B3LYP-D4/C-PCM gives the aqueous cleavage of the Zn-O bond of Zn(OH)(H2O)2-OGa(OH)2(H2O) (a cluster model of an oxide of In, Ga, Zn or Sn, such as IGZO or ITO) by water (3 further explicit waters, in pure water, hydrolysis) (remark: this method missed its lab check; the metal has fewer neighbors than in many solids, so may react far more easily than its film; the metal may hold too few waters; ωB97M-V's barriers on metals are below measured ones; forms with a further bridge, which can be much lower, were left out) a free energy rise between the two structures that determine the ωB97M-V barrier (25 °C) of 38.4 kJ/mol.
B3LYP-D4/C-PCM predicts that the aqueous oxidation of the Si-Si bond of SiH2(SiH3)-SiH3 (a cluster model of silicon) by Cl2 (3 further explicit waters, etchant at 1 mol/L, one-step oxidation) (remark: this method missed its lab check) has a free energy rise between the two structures that determine the ωB97M-V barrier (25 °C) of 91.1 kJ/mol.
B3LYP-D4/C-PCM gives the aqueous cleavage of the Si-C bond of Si(CH2SiH3)F2-CH2SiH3 (a cluster model of SiC or SiCO) by water (3 further explicit waters, in pure water, direct path with no adduct) (remark: this method missed its lab check) a free energy rise between the two structures that determine the ωB97M-V barrier (25 °C) of 185.9 kJ/mol.
B3LYP-D4/C-PCM gives the aqueous cleavage of the Si-O bond of SiF3-OSi(OH)2F (a cluster model of SiO2) by H3PO4 (3 further explicit waters, etchant at 1 mol/L, associative path) (remark: this method missed its lab check) a free energy rise between the two structures that determine the ωB97M-V barrier (25 °C) of 44.6 kJ/mol.
B3LYP-D4/C-PCM gives the aqueous cleavage of the Si-O bond of SiF2-O in the ring SiF2O(SiH2O) (a cluster model of strained SiO2) by OH⁻ (3 further explicit waters, etchant at 1 mol/L, associative path) (remark: this method missed its lab check; rough, as its top isn't a saddle) a free energy rise between the two structures that determine the ωB97M-V barrier (25 °C) of 32.6 kJ/mol.
B3LYP-D4/C-PCM gives the breaking of the B–F bond in aqueous [B(OH)F$_2$-F]⁻ by the OH⁻ ion (3 further explicit waters, etchant at 1 mol/L, dissociative path) (remark: this method missed its lab check; continuum solvation is poor at so high a charge) a free energy rise between the two structures that determine the ωB97M-V barrier (25 °C) of 77.9 kJ/mol.
B3LYP-D4/C-PCM gives Si–Si scission by HF$_2$⁻(aq) at Si(OH)$_2$-Si in a Si(100) cluster model (edge site, H-terminated Si10 cage) (3 further explicit waters, etchant at 1 mol/L, associative path) (remark: this method missed its lab check) a free energy rise between the two structures that determine the ωB97M-V barrier (25 °C) of 59.2 kJ/mol.
B3LYP-D4/C-PCM predicts that Si-O bond breaking in silicon oxynitride (modeled by the cluster SiF$_3$-OSi(NH$_2$)$_3$) by H2O with assistance from H$_3$PO$_4$ in aqueous solution (3 further explicit waters, etchant at 1 mol/L, associative path) (remark: this method missed its lab check) has a free energy rise between the two structures that determine the ωB97M-V barrier (25 °C) of 29.3 kJ/mol.
B3LYP-D4/C-PCM gives the reaction Si(SiH$_3$)$_2$(OH)-SiH$_3$ + H2O (Si-Si cleavage, aqueous, Si cluster model) (6 further explicit waters, in pure water, associative path) (remark: this method missed its lab check) a free energy rise between the two structures that determine the ωB97M-V barrier (25 °C) of 101.6 kJ/mol.
B3LYP-D4/C-PCM gives the cleavage of the Ge-H bond in Ge(GeH$_3$)(OH)$_2$-H (Ge cluster model) by aqueous HF$_2$⁻ (3 further explicit waters, etchant at 1 mol/L, associative path) (remark: this method missed its lab check; ωB97M-V's barriers for Ge and SiGe are far above those from measured etch rates) a free energy rise between the two structures that determine the ωB97M-V barrier (25 °C) of 122.0 kJ/mol.
B3LYP-D4/C-PCM predicts that the wet-etch step in which aqueous F⁻ breaks the Si-H bond on silicon (modeled as the cluster Si(SiH$_3$)F$_2$-H) (3 further explicit waters, etchant at 1 mol/L, associative path) (remark: this method missed its lab check) has a free energy rise between the two structures that determine the ωB97M-V barrier (25 °C) of 84.7 kJ/mol.
B3LYP-D4/C-PCM gives the aqueous cleavage of the Si-O bond of Si(OSi(OH)3)2F-OSi(OH)3 (a cluster model of SiO2) by acid hydrolysis with H3O⁺ (3 further explicit waters, etchant at 1 mol/L, associative path) (remark: this method missed its lab check; probably too high, as the hydronium must stay beside the bond) a free energy rise between the two structures that determine the ωB97M-V barrier (25 °C) of 85.6 kJ/mol.
B3LYP-D4/C-PCM gives Si–O bond breaking by H$_3$PO$_4$(aq) in the oxide of SiGe modeled as a SiF$_3$-OGe(OH)$_3$ cluster (3 further explicit waters, etchant at 1 mol/L, associative path) (remark: this method missed its lab check) a free energy rise between the two structures that determine the ωB97M-V barrier (25 °C) of 30.4 kJ/mol.
B3LYP-D4/C-PCM gives the aqueous oxidation of the Si-Si bond of Si(AsH2)(SiH3)(OH)-SiH3 (a cluster model of silicon with arsenic) by H2O2 (3 further explicit waters, etchant at 1 mol/L, multistep oxidation) (remark: this method missed its lab check) a free energy rise between the two structures that determine the ωB97M-V barrier (25 °C) of 104.0 kJ/mol.
B3LYP-D4/C-PCM predicts that the aqueous cleavage of the Si-Ge bond of SiH(SiH3)2-GeH3 (a cluster model of SiGe) by HF2⁻ (3 further explicit waters, etchant at 1 mol/L, associative path) (remark: this method missed its lab check; a lower path may exist; ωB97M-V's barriers for Ge and SiGe are far above those from measured etch rates) has a free energy rise between the two structures that determine the ωB97M-V barrier (25 °C) of 123.4 kJ/mol.
B3LYP-D4/C-PCM gives the aqueous oxidation of the Ge-Ge bond of GeH(SiH3)2-GeH3 (a cluster model of SiGe) by HO2⁻ (3 further explicit waters, etchant at 1 mol/L, multistep oxidation) (remark: this method missed its lab check; ωB97M-V's barriers for Ge and SiGe are far above those from measured etch rates) a free energy rise between the two structures that determine the ωB97M-V barrier (25 °C) of 115.3 kJ/mol.
B3LYP-D4/C-PCM gives the reaction in which Br$_2$ in water oxidizes the gallium–phosphorus bond of the GaP model cluster Ga(OH)$_2$(H$_2$O)-PH$_2$ (3 further explicit waters, etchant at 1 mol/L, multistep oxidation) (remark: this method missed its lab check; rough, as its top isn't a saddle; the metal has fewer neighbors than in many solids, so may react far more easily than its film; the metal may hold too few waters; ωB97M-V's barriers on metals are below measured ones) a free energy rise between the two structures that determine the ωB97M-V barrier (25 °C) of -1.7 kJ/mol.
B3LYP-D4/C-PCM predicts that the aqueous oxidation of the Ge-H bond of GeH(SiH3)2-H (a cluster model of SiGe) by peracetic acid (3 further explicit waters, etchant at 1 mol/L, one-step oxidation) (remark: this method missed its lab check; B3LYP-D4 and ωB97M-V disagree, so the saddle may be misplaced; ωB97M-V's barriers for Ge and SiGe are far above those from measured etch rates) has a free energy rise between the two structures that determine the ωB97M-V barrier (25 °C) of 91.3 kJ/mol.
B3LYP-D4/C-PCM gives the attack of OH⁻ on Si(CH$_2$SiH$_3$)(OH)$_2$-CH$_2$SiH$_3$ (a cluster representing SiC or SiCO) with Si–C cleavage in water (3 further explicit waters, etchant at 1 mol/L, associative path) (remark: this method missed its lab check) a free energy rise between the two structures that determine the ωB97M-V barrier (25 °C) of 135.4 kJ/mol.
B3LYP-D4/C-PCM predicts that Ge–Ge bond cleavage in the SiGe cluster model Ge(SiH$_3$)$_2$(OH)-GeH$_3$ by HF$_2$⁻ in aqueous solution (3 further explicit waters, etchant at 1 mol/L, direct path with no adduct) (remark: this method missed its lab check; ωB97M-V's barriers for Ge and SiGe are far above those from measured etch rates) has a free energy rise between the two structures that determine the ωB97M-V barrier (25 °C) of 150.1 kJ/mol.
B3LYP-D4/C-PCM predicts that the aqueous cleavage of the Si-O bond of Si(CH3)2-O in the ring Si(CH3)2O(SiH2O)2 (a cluster model of a low-k organosilicate) by water (3 further explicit waters, in pure water, direct path with no adduct) (remark: this method missed its lab check) has a free energy rise between the two structures that determine the ωB97M-V barrier (25 °C) of 125.5 kJ/mol.
B3LYP-D4/C-PCM predicts that OH⁻-mediated Si–O bond scission in the SiO$_2$ model cluster SiF$_3$-OSi(OSiH$_3$)$_3$ in water (3 further explicit waters, etchant at 1 mol/L, associative path) (remark: this method missed its lab check) has a free energy rise between the two structures that determine the ωB97M-V barrier (25 °C) of 67.8 kJ/mol.
B3LYP-D4/C-PCM predicts that the aqueous oxidation of the Si-Si bond of Si(OSiH3)2(SiH3)-SiH3 (a cluster model of silicon under its native oxide) by H2O2 (3 further explicit waters, etchant at 1 mol/L, multistep oxidation) (remark: this method missed its lab check) has a free energy rise between the two structures that determine the ωB97M-V barrier (25 °C) of 96.5 kJ/mol.
B3LYP-D4/C-PCM gives the aqueous cleavage of the Ge-F bond of [GeF5-F]²⁻ by water (helped by HF) (3 further explicit waters, etchant at 1 mol/L, dissociative path) (remark: this method missed its lab check; continuum solvation is poor at so high a charge) a free energy rise between the two structures that determine the ωB97M-V barrier (25 °C) of 87.9 kJ/mol.
B3LYP-D4/C-PCM gives the aqueous cleavage of the Hf-N bond of Hf(NH2)3-NHHf(NH2)3 (a cluster model of a nitrogen-rich nitride of Hf) by H2O2 (keeping its O-O bond) (3 further explicit waters, etchant at 1 mol/L, a path on which the metal first binds the new group) (remark: this method missed its lab check; rough, as its top isn't a saddle; the metal has fewer neighbors than in many solids, so may react far more easily than its film; the metal may hold too few waters; ωB97M-V's barriers on metals are below measured ones; forms with a further bridge, which can be much lower, were left out) a free energy rise between the two structures that determine the ωB97M-V barrier (25 °C) of 36.6 kJ/mol.
B3LYP-D4/C-PCM gives aqueous-phase Si-N cleavage by HF + HCl in Si(NH$_2$)$_2$(OH)-NHSiH$_3$ (SiN cluster model) (3 further explicit waters, etchant at 1 mol/L, its parts already together, associative path) (remark: this method missed its lab check; probably overstates the barrier, as another protonated group would leave first; ωB97M-V's Si-N barriers are far below those from measured etch rates) a free energy rise between the two structures that determine the ωB97M-V barrier (25 °C) of 45.4 kJ/mol.
B3LYP-D4/C-PCM predicts that the oxidation of the Ge–Ge bond in the germanium cluster model GeF$_3$–GeH$_3$ by peracetic acid in aqueous solution (3 further explicit waters, etchant at 1 mol/L, multistep oxidation) (remark: this method missed its lab check; B3LYP-D4 and ωB97M-V disagree, so the saddle may be misplaced; ωB97M-V's barriers for Ge and SiGe are far above those from measured etch rates) has a free energy rise between the two structures that determine the ωB97M-V barrier (25 °C) of 43.5 kJ/mol.
B3LYP-D4/C-PCM gives the oxidative attack of H$_2$O$_2$ on the Si–Si bond of SiH$_2$(OH)–SiH$_2$F (a cluster representing silicon) in water (3 further explicit waters, etchant at 1 mol/L, multistep oxidation) (remark: this method missed its lab check) a free energy rise between the two structures that determine the ωB97M-V barrier (25 °C) of 57.0 kJ/mol.
B3LYP-D4/C-PCM gives aqueous-phase oxidation of the Ge-H bond in the Ge(GeH$_3$)$_3$-H cluster model of Ge by the HO$_2$⁻ anion (3 further explicit waters, etchant at 1 mol/L, one-step oxidation) (remark: this method missed its lab check; ωB97M-V's barriers for Ge and SiGe are far above those from measured etch rates) a free energy rise between the two structures that determine the ωB97M-V barrier (25 °C) of 97.7 kJ/mol.
B3LYP-D4/C-PCM predicts that the SiH$_2$(NH$_2$)–NHSiH$_3$ + HF reaction in water (Si–N cleavage, cluster model of H-rich nitride or polysilazane) (3 further explicit waters, etchant at 1 mol/L, associative path) (remark: this method missed its lab check; probably overstates the barrier, as another protonated group would leave first; ωB97M-V's Si-N barriers are far below those from measured etch rates) has a free energy rise between the two structures that determine the ωB97M-V barrier (25 °C) of 68.0 kJ/mol.
B3LYP-D4/C-PCM gives the aqueous cleavage of the P-O bond of PO(OH)2-OSi(OH)3 (a cluster model of phosphosilicate glass) by F⁻ (3 further explicit waters, etchant at 1 mol/L, associative path) (remark: this method missed its lab check) a free energy rise between the two structures that determine the ωB97M-V barrier (25 °C) of 132.2 kJ/mol.
B3LYP-D4/C-PCM predicts that the NH$_3$-assisted H$_2$O$_2$ oxidation of the Si-Si bond of the Si model cluster Si(OH)$_3$-SiH$_3$ in aqueous solution (3 further explicit waters, etchant at 1 mol/L, its parts already together, multistep oxidation) (remark: this method missed its lab check) has a free energy rise between the two structures that determine the ωB97M-V barrier (25 °C) of 45.9 kJ/mol.